Calculated properties

At the HSE06 on r²SCAN geometries level, an O atom (bonded to 2 Ga and 1 Zn; 3.86 Å from the defect) at an O vacancy (charge 0; the missing O was bonded to 2 Ga and 1 Zn; nearest metals Ga at 1.7 Å, Ga at 1.7 Å, Zn at 2.8 Å, Ga at 3.2 Å and Ga at 3.3 Å) in amorphous In-Ga-Zn-O (In:Ga:Zn = 1:3:2) (remark: such values missed their lab check; a learned potential made the glass) shows a ¹⁷O NMR quadrupolar coupling parameter C_Q of 4.17 MHz.

According to r²SCAN+rVV10, the etch step *HfF4 + HF(g) → *HfF4-F + H (on 1 O) (HF splitting its H-F bond) on F-covered monoclinic HfO$_2$(-111), 18.3 F atoms/nm² (starting geometry around one Hf atom: Hf-O bonds of 1.96, 1.98, 2.22 Å, Hf-F bonds of 2.01, 2.05, 2.14, 2.34 Å, in a cell of 1.31 nm²) (remark: the surface is metastable, as it has a lower form) has a d(Hf–F) of the new bond in the product of 1.96 Å.

At the r²SCAN level, the point defect Ca$_{W}$ in cubic W in Pm-3n, cubic (lowest-energy inequivalent site) shows a Bader charge on Ca of 1.06 e, an atomic magnetic moment of calcium of 0 μB, a defect relaxation volume of 5.3 Å^3 and a minimum Ca-W distance of 2.60 Å.

At the PBEsol on r²SCAN geometries level, Sc on Nb's site in NbSi2 in P6222 (rich limits set by the pure elements or spontaneous vacancies, ignoring other compounds) (remark: not checked against measurements) shows a solution energy of Sc under Nb-rich conditions, relative to bulk Sc of 0.44 eV and a solution energy of Sc under Si-rich conditions, relative to bulk Sc of -1.54 eV.

According to DD-PBE0 on HSE06 geometries, the Ga$_{Si}$-v$_{Si}$ complex in zinc-blende Si$_{0.5}$Ge$_{0.5}$ in F-43m, cubic (an ordered alloy, charge 0, spin 1/2, about C1 symmetry, nucleus: Si with 4 Ge at 2.39 to 2.43 Å, 5.95 Å from the atom with the most spin) has a net spin within the atom's Voronoi cell of 0.038 electrons.

According to PBEsol on r²SCAN geometries, the point defect Ge$_{C}$ in cubic TiC in Fm-3m, cubic (rich limits from the elemental reference phases or the onset of spontaneous vacancy formation, neglecting secondary compound phases) (remark: not checked against measurements) has a solution energy of Ge under Ti-rich conditions, relative to bulk Ge of 2.69 eV and a solution energy of Ge under C-rich conditions, relative to bulk Ge of 3.36 eV.

According to r²SCAN molecular dynamics, the recoil ejection of O from the surface of aluminum (111) (clean starting surface, added oxygen coverage 14.5 nm⁻²) (single recoil event of 11.43 eV, outermost O knocked outward at 0° to the surface normal, 3 O-Al bonds to the substrate, 0.83 nm² supercell at 0 K) has a height of the O atom above its initial position at 56.41 fs of 3.55 Å.

At the r²SCAN level, an In atom (with a share of the trapped electrons; neighbours O at 2.09, 2.14 and 2.15 Å; nearest metal In at 2.89 Å; 2.1 Å from the defect) at an O vacancy holding one H (charge -1; as H on metal; the missing O was bonded to 4 In; nearest metals In at 2.1 Å, In at 2.1 Å, In at 2.5 Å, In at 2.6 Å and In at 2.8 Å) in amorphous In-Ga-Zn oxide (In:Ga:Zn = 3:1:1) (remark: not checked against measurements; a learned potential made the glass; it may ionize in a larger cell; metals trap two of the electrons, and in HSE06 such forms are almost never as stable as charge +1; without the cell's charged background, about 0.2 eV higher per unit of positive charge; with the core hole its sign may differ) shows an In 1s binding energy shift without final-state effects, relative to the In average in the defect-free film of -0.22 eV and an In 1s BE shift (initial state only, same atom, defective minus pristine) of 0.22 eV.